{"compound": "Ge4Si", "space_group": "C2/m", "method": "PBE", "lattice constant a [Å]": 6.988, "lattice constant b [Å]": 4.035, "lattice constant c [Å]": 16.61}
{"compound": "ordered PbS₀.₅Se₀.₅", "space_group": "R-3m", "system": "(11-20) facet, 8.5 Å film", "method": "PBE", "electron affinity [eV]": 3.28}
{"compound": "AuO₂", "space_group": "I4₁/amd", "method": "PBE+D3(BJ)", "theoretical band gap [eV]": 0.00}
{"compound": "AlH3", "space_group": "Pnnm", "system": "(010) surface, 11.0 Å film", "method": "HSE06@PBE", "electron affinity [eV]": 2.99}
{"compound": "CaSrPCl", "space_group": "P4/mmm", "method": "PBEsol+D3(BJ)", "remark": "doubtful: the gap is so narrow that the bands may be crossed or inverted", "theoretical band gap [eV]": 0.14}
{"compound": "NbZr₂N₃", "space_group": "P-3m1", "system": "carbon substituting for nitrogen (next to 6 Zr), 1 in 12", "method": "PBEsol", "substitution energy [eV]": 1.84}
{"compound": "ordered CuIn₀.₅Al₀.₅O₂", "space_group": "C2/m", "method": "PBEsol", "lattice constant a [Å]": 11.52, "lattice constant b [Å]": 3.053, "lattice constant c [Å]": 5.425, "density [g/cm³]": 5.855, "mean distance to the nearest neighbour [Å]": 1.887, "β of the conventional cell [°]": 98.25}
{"compound": "AlGaInAs₃", "space_group": "Imm2", "method": "PBE+D3", "theoretical widest gap near the Fermi level [eV]": 0.638, "theoretical gap between filled and empty levels [eV]": 0.638}
{"compound": "ordered Si₀.₅Ge₀.₃₇₅Sn₀.₁₂₅", "space_group": "P3m1", "system": "phosphorus substituting for germanium (site 1 of 3), 1 in 12", "method": "PBEsol", "density of states within about 0.4 eV of the Fermi level [states/eV per atom]": 0.181}
{"compound": "AlIn₂Sc₃N₆", "space_group": "P2/m", "method": "PET-OMat-S+D3(BJ) (machine-learned potential)", "bulk modulus [GPa]": 194}
{"compound": "ordered SnSSe₀.₅Te₀.₅", "space_group": "P3m1", "system": "gallium substituting for tin (next to 3 S and 3 Te), under +1% of biaxial strain in the (0001) plane (on the ordered crystal's own axes), 25% Ga", "method": "LDA", "density of states within about 0.4 eV of the Fermi level [states/eV per atom]": 0.262}
{"compound": "Mo4SSe7", "space_group": "Cm", "system": "sheet, 2 layers", "method": "r²SCAN+D3(BJ)", "cleavage energy [J/m²]": 0.45}